Calculated properties

Crystal, Space group, Case, Method, Remark, Result
MnO6Sr2Ti, "P4/mmm, #123", uniaxial strain ε = -1% along [100], PET-OMat-S (machine-learned potential), not the ground state, "strain energy E_s 0.896 meV per atom; σ (uniaxial, tension positive) -2.436 GPa"
alpha-GaPO4, P3121, "+3.6% biaxial strain in the (0001) plane, other dimensions held", PET-OMat-S+D3(BJ) (machine-learned potential), -, strain energy E_s 8.337 meV per atom; mean in-plane normal stress in the tension-positive convention 2.693 GPa
GaInSb2, "P3m1, #156", "biaxial ε_∥ = -1%, (0001) plane", PBE+D3, -, strain energy E_s 1.954 meV per atom; mean in-plane normal stress in the tension-positive convention -0.988 GPa
CdMgS2, "R3m, #160", "biaxial ε_∥ = +1.5%, (0001) plane", PBE+D4, -, strain energy E_s 3.007 meV per atom; mean in-plane normal stress in the tension-positive convention 1.468 GPa
Al2GaInP4, "Cm, #8", "biaxial ε_∥ = -4.5%, (001) plane", GFN1-xTB (tight binding), -, strain energy E_s 35.57 meV per atom; mean in-plane normal stress in the tension-positive convention -5.786 GPa
high quartz (O2Si), -, "biaxial ε_∥ = +1%, (11-20) plane", r2SCAN+D4, -, strain energy E_s 1.657 meV per atom; mean in-plane normal stress in the tension-positive convention 2.189 GPa
HfNbO6Pb2, "P4/mmm, #123", sheared by +6.75% between the [110] and [001] axes, CHGNet 0.3.0 (machine-learned potential), -, strain energy E_s 6.623 meV per atom; τ 2.393 GPa
AgMo7, "C2/m, #12", "biaxial ε_∥ = -1%, (001) plane", EAM (force field), -, strain energy E_s 3.913 meV per atom; mean in-plane normal stress in the tension-positive convention -3.967 GPa
Ga3AlO6, Cm, -2% uniaxial strain along [010], GFN1-xTB (tight binding), -, "strain energy E_s 2.554 meV per atom; σ (uniaxial, tension positive) -3.764 GPa"
bunsenite (NiO), -, "biaxial ε_∥ = -3%, (110) plane", MACE-MPA-0 (machine-learned potential), -, strain energy E_s 20.81 meV per atom; mean in-plane normal stress in the tension-positive convention -11.81 GPa
GeMoSi7W3, "Amm2, #38", "(010) biaxial strain, ε_∥ = +3%, ε_⊥ = 0", PET-OMat-S (machine-learned potential), -, strain energy E_s 35.24 meV per atom; mean in-plane normal stress in the tension-positive convention 12.71 GPa
GaInN2, "P-4m2, #115", "+4.5% [001] uniaxial strain, lateral dimensions fixed", DFT-LDA, -, "strain energy E_s 18.46 meV per atom; σ (uniaxial, tension positive) 9.902 GPa"
orthorhombic PdSi, -, "biaxial ε_∥ = +1.5%, (001) plane", PET-OMat-S (machine-learned potential), -, strain energy E_s 3.728 meV per atom; mean in-plane normal stress in the tension-positive convention 2.622 GPa
MoSSe, -, "sheet, +1% biaxial strain in its plane", PET-OMAD-S (machine-learned potential), -, strain energy E_s 2.700 meV per atom; average in-plane stress (tensile positive) 1.452 N/m
MnVNP, Cc, -1.6% biaxial strain in the (001) plane, MACE-MPA-0 (machine-learned potential), -, strain energy E_s 2.485 meV per atom; mean in-plane normal stress in the tension-positive convention -1.937 GPa
AsGa8P7, "F-43m, #216", "biaxial ε_∥ = +2.25%, (111) plane", GGA-PBE, -, strain energy E_s 10.38 meV per atom
N3NbTaV, "P-6, #174", "biaxial ε_∥ = -4.5%, (0001) plane", PET-MAD-S 1.6 (machine-learned potential), -, strain energy E_s 87.28 meV per atom; mean in-plane normal stress in the tension-positive convention -30.37 GPa
Al5Ni3, "P4/mmm, #123", "biaxial ε_∥ = -1%, (001) plane", PET-MAD-S 1.6 (machine-learned potential), -, strain energy E_s 0.583 meV per atom; mean in-plane normal stress in the tension-positive convention -0.782 GPa
hexagonal diamond Si, "P63/mmc, #194", "biaxial ε_∥ = +1.5%, (0001) plane", MACE-MPA-0 (machine-learned potential), -, strain energy E_s 5.815 meV per atom; mean in-plane normal stress in the tension-positive convention 2.946 GPa
MgO2Zn, "Pmmn, #59", "biaxial ε_∥ = -1%, (010) plane", PET-OMat-S (machine-learned potential), -, strain energy E_s 1.500 meV per atom; mean in-plane normal stress in the tension-positive convention -2.484 GPa
RhRu7, "Amm2, #38", sheared by +1.2% between the [001] and [100] axes, GFN1-xTB (tight binding), -, strain energy E_s 0.841 meV per atom; τ 1.589 GPa
S3SeSn2, -, "2D slab, ε = +6% along the shortest lattice translation, zero transverse strain", GGA-PBEsol, -, strain energy E_s 26.47 meV per atom; 2D uniaxial stress σ (positive in tension) 3.361 N/m
In4PAsSb2, P3m1, -0.75% biaxial strain in the (0001) plane, r²SCAN, -, strain energy E_s 1.207 meV per atom; mean in-plane normal stress in the tension-positive convention -0.828 GPa
AlN3ScY, "Imm2, #44", "biaxial ε_∥ = -2%, (010) plane", PET-OMat-S (machine-learned potential), -, strain energy E_s 12.26 meV per atom; mean in-plane normal stress in the tension-positive convention -8.841 GPa